Calculated properties

| crystal | symmetry | system | theory | remark | result |
|---|---|---|---|---|---|
| rhombohedral Ga₄AlPSb₄ | R3m, no. 160 | Cd_Ga (site 3 of 4), 1 out of 12 | hybrid DFT (HSE06) | - | D(E) averaged from about 0.4 eV below to about 0.4 eV above E_F 0.121 states/eV per atom |
| BaPt2Al2 | P4/nmm | neutral Al-on-Pt antisite (5-fold site), 30-atom cell | hybrid DFT (HSE06) | - | D(E) averaged from about 0.4 eV below to about 0.4 eV above E_F 0.456 states/eV per atom |
| rhombohedral In₂Al₅As₇ | R3m, no. 160 | Pb_In (site 1 of 2), 1 out of 6 | DFT-PBEsol | doubtful: it relaxed to a cell whose proportions differ from the given one's by over 8% | net μ_spin per cell 0.244 μB; maximum site-projected spin moment 0.034 μB |
| MgLaPd2Al | P4/nmm | (100) surface, 8.5 Å film | HISS | - | D(E) averaged from about 0.2 eV below to about 0.2 eV above E_F 0.493 states/eV per atom |
| Fe₃SnGe | - | (10-11) surface slab, with a thickness of about 8 Å, orientation given in the ordered crystal's own axes | DFT-PBEsol | - | a 5.022 Å; unit-cell edge length b 13.51 Å; average nearest-neighbor distance ⟨d_NN⟩ 2.447 Å; vertical distance between the top and bottom atoms 7.458 Å |
| tetragonal SnGe₉Si₂ | P-4m2, no. 115 | - | DFT (r2SCAN) | - | a 4.036 Å; c-axis lattice parameter 17.11 Å |
| MgFeRhPt | F-43m | (110) surface, 6.4 Å film | HISS | doubtful: the cells may be in different spin or electronic states, so their differences needn't come from the stated change | D(E) averaged from about 0.2 eV below to about 0.2 eV above E_F 0.221 states/eV per atom; electron spin polarization in an energy window around E_F 1.35 %; maximum site-projected spin moment 3.733 μB |
| rhombohedral CoAuSn₄ | R-3m, no. 166 | - | SevenNet-0 (machine-learned potential) | without LO-TO splitting | highest optical phonon frequency at Γ 146 1/cm |
| tetragonal LaPdMnGe₂(100) surface | I-4m2, no. 119 | 4.2 Å thick | HISS | - | D(E) averaged from about 0.2 eV below to about 0.2 eV above E_F 0.299 states/eV per atom; electron spin polarization in an energy window around E_F 59.86 %; maximum site-projected spin moment 4.315 μB |
| hexagonal Zr₅Sn₃Si | P6₃/mcm, no. 193 | Al_Si, 1 out of 4 | SevenNet-l3i5 (machine-learned potential) | - | energy of substitution 0.82 eV |
| cubic MgZrRuRh | F-43m, no. 216 | - | r2SCAN+D3(BJ)-ATM | doubtful: it includes the strain energy of another functional's geometry | heat of formation -0.61 eV/atom |
| tetragonal TaPd₉Ga₂ | P4/mmm, no. 123 | neutral Ga_Ta, 48 atoms/cell | DFT (r2SCAN) | - | average outward breathing displacement of the defect's nearest neighbours -0.006 Å; displacement d_max of the most displaced host atom 0.239 Å |
| V3Mo5N8 | P-3m1 | As substituting for N (next to 3 Mo and 3 V), 1 in 16 | DFT-PBEsol | - | D(E) averaged from about 0.4 eV below to about 0.4 eV above E_F 0.478 states/eV per atom |
| tetragonal Mn₂FeAl | P4mm, no. 99 | Ni_Mn (next to 4 Al and 8 Mn), 1 out of 16 | DFT (r2SCAN) | doubtful | energy of substitution -0.46 eV |
| La2PbI2 | P-3m1 | - | SevenNet-l3i5+D3(BJ) (machine-learned potential) | - | shear modulus (VRH average) 4.92 GPa; E_VRH 13.82 GPa; elastic stiffness constant C11 27.41 GPa; elastic stiffness constant C12 21.23 GPa; elastic stiffness constant C13 21.77 GPa; elastic stiffness constant C33 29.57 GPa |
| L12 TaIr3 | Pm-3m | Pd substituting for Ir, 1 in 24 | DFT-PBEsol | - | D(E) averaged from about 0.4 eV below to about 0.4 eV above E_F 0.392 states/eV per atom |
| rhombohedral SrNi₄O₈ | R-3m, no. 166 | - | DFT-PBEsol | - | electron spin polarization in an energy window around E_F 45.34 % |
| D022 NbAl₃ | I4/mmm, no. 139 | Mg_Al (site 1 of 2), 1 out of 27 | DFT-PBEsol | - | D(E) averaged from about 0.4 eV below to about 0.4 eV above E_F 0.223 states/eV per atom |
| Ni₄Al | - | (001) surface slab, around 7 angstroms thick, outermost aluminum swapped out for indium | vdW-DF-cx | - | magnetic moment per atom 0.23 μB per atom |
| monoclinic RuPtO₄(010) surface | P2₁/c, no. 14 | 9.0 Å thick | DFT-PBEsol | - | WF 6.24 eV |
| tetragonal Ti₅Mn₄Cu(110) surface | P4/mmm, no. 123 | 8.4 Å thick | WC | doubtful | D(E) averaged from about 0.2 eV below to about 0.2 eV above E_F 1.156 states/eV per atom; electron spin polarization in an energy window around E_F -41.08 %; maximum site-projected spin moment 2.850 μB |
| orthorhombic Zr₂VGe₆ | C222, no. 21 | - | DFT-PBEsol | - | heat of formation -0.48 eV/atom |
| brownmillerite Sr₂In₂O₅ | - | S_O (site 1 of 3), 1 out of 20 | hybrid DFT (HSE06) | - | theoretical largest eigenvalue gap in the neighborhood of the Fermi level 2.344 eV; theoretical energy separation between the highest filled and lowest empty states 2.344 eV |
| monoclinic Bi₂In₂Ga₂Se₉ | C2/m, no. 12 | - | HSE06+D3 | - | atomic volume 25.7 Å³ per atom |
| SrIr₄Ga₂Ge₄ | - | (001) surface slab, thickness ≈ 9 Å, indices referred to the ordered cell, Si substituted for the outermost Ge | DFT (r2SCAN) | - | WF 4.71 eV |
| monoclinic Sn₂Si₅C | Pm, no. 6 | - | hybrid DFT (HSE06) | doubtful: it includes the strain energy of another functional's geometry | heat of formation 0.35 eV/atom |
| WMoS3Se | Pmn21 | sheet, 3 layers | PET-OMat-S+D3(BJ) (machine-learned potential) | - | cleaving energy 0.54 J m⁻² |
| rhombohedral PdNi₂Si₄ | R-3m, no. 166 | - | SevenNet-l3i5 (machine-learned potential) | - | atomic volume 13.8 Å³ per atom |
| tetragonal CaNb₂Ru₃ | P4/mmm, no. 123 | Ir_Ru (14-fold site), 1 out of 12 | MACE-MPA-0 (machine-learned potential) | - | energy of substitution -0.10 eV |
| tetragonal CaPdPtGe₂ | I-4m2, no. 119 | - | TASK | - | D(E) averaged from about 0.4 eV below to about 0.4 eV above E_F 0.436 states/eV per atom |
| orthorhombic Hf₂Zn₂Ga | Cmmm, no. 65 | - | SCAN+rVV10 | - | D(E) averaged from about 0.2 eV below to about 0.2 eV above E_F 0.422 states/eV per atom |
| orthorhombic PtGeS(110) surface | Pca2₁, no. 29 | 8.3 Å thick | rMS-RPBEl | doubtful: it includes the strain energy of another functional's geometry | γ_surf 1.26 J m⁻² |